DFT results

Calculations on CoPd2NiSi4 in Pm ((001) biaxial strain, ε = -1%) with DFT (r2SCAN) yield a unit cell dimension a of 7.904 Å, a unit-cell edge length b of 3.292 Å, a c of 8.081 Å, a ρ of 7.025 g/cm^3, an avg. NN distance r_NN of 2.319 Å and a minimum first-shell coordination distance d_min of Ni of 2.284 Å.

Calculations on SrAg2SnS3Se in P1 (uniaxial strain ∥ [010]: +1.5%) with hybrid DFT (HSE06) yield a unit cell dimension a of 6.353 Å, a unit-cell edge length b of 6.512 Å, a c of 6.388 Å, a ρ of 4.900 g/cm^3, an avg. NN distance r_NN of 2.522 Å and a minimum first-shell coordination distance d_min of Sr of 3.134 Å.

Calculations on La2Ir3PdSi4 in P-4m2 with DFT (PBEsol) yield a unit cell dimension a of 4.206 Å, a c of 9.876 Å, a ρ of 10.20 g/cm^3 and an avg. NN distance r_NN of 2.583 Å.

With HSE06+D3, we obtain for C4H12F4O2Se2Sn2 in P-1 (uniaxial strain ∥ [100]: -2.4%) a unit cell dimension a of 5.719 Å, a unit-cell edge length b of 7.663 Å, a c of 7.963 Å, a ρ of 2.962 g/cm^3, an avg. NN distance r_NN of 1.409 Å and a minimum first-shell coordination distance d_min of O of 1.711 Å.

Calculations on Ga4AlN2As3 in R3m with DFT (r2SCAN) yield a unit cell dimension a of 3.671 Å, a c of 45.54 Å, a ρ of 5.236 g/cm^3, an avg. NN distance r_NN of 2.170 Å, a minimum first-shell coordination distance d_min of As of 2.340 Å and a maximum distance from As to its first-shell neighbors of 2.444 Å.

Calculations on Sr5MoCr4O15 in P1 with PBE+U yield a unit cell dimension a of 5.541 Å, a unit-cell edge length b of 5.544 Å and a c of 11.79 Å.

With DFT (r2SCAN), we obtain for Sc3YN2 in P63/mmc ((0001) biaxial strain, ε = -1.2%) a unit cell dimension a of 3.206 Å, a c of 22.35 Å, a ρ of 4.202 g/cm^3, an avg. NN distance r_NN of 2.378 Å, a minimum first-shell coordination distance d_min of N of 2.195 Å and a maximum distance from N to its first-shell neighbors of 2.284 Å.

With DFT (PBEsol), we obtain for Sr2FeAsO6 in I4/m (magnetic ordering: ferromagnetic) a unit cell dimension a of 5.435 Å, a c of 7.730 Å, a ρ of 5.846 g/cm^3 and an avg. NN distance r_NN of 2.024 Å.

Calculations on dry ice (CO2) (under 4 GPa pressure) with HSE06+D3 yield a unit cell dimension a of 5.229 Å, a ρ of 2.045 g/cm^3, an avg. NN distance r_NN of 1.159 Å, a minimum first-shell coordination distance d_min of C of 1.159 Å, a maximum distance from C to its first-shell neighbors of 1.159 Å and a dilatation ΔV/V of -21.30 %. As measured, CO2 (C2 type, Pa-3) at ambient pressure has a = 5.63 Å. As measured, CO2 (solid, Pa-3) at ambient pressure has a density of 1.56 g/cm³ (solid).

Calculations on Ta4Ir5P5 in I-4 (under 6 GPa pressure) with hybrid DFT (HSE06) yield a unit cell dimension a of 9.079 Å, a c of 5.827 Å, a ρ of 12.72 g/cm^3, an avg. NN distance r_NN of 2.467 Å, a minimum first-shell coordination distance d_min of P of 2.454 Å and a maximum distance from P to its first-shell neighbors of 2.965 Å.

With hybrid DFT (HSE06), we obtain for Ba3W2O9 in R-3m (at 6 GPa) a unit cell dimension a of 5.654 Å, a c of 20.48 Å, a ρ of 8.116 g/cm^3, an avg. NN distance r_NN of 2.066 Å, a maximum distance from Ba to its first-shell neighbors of 2.978 Å and a dilatation ΔV/V of -4.890 %.

Calculations on Nb3Al2Mo4 in P-3m1 (uniaxial strain ∥ [1-100]: -1.5%) with DFT (r2SCAN) yield a unit cell dimension a of 4.491 Å, a c of 8.298 Å, a ρ of 8.116 g/cm^3, an avg. NN distance r_NN of 2.647 Å, a minimum first-shell coordination distance d_min of Nb of 2.656 Å and a maximum distance from Nb to its first-shell neighbors of 3.233 Å.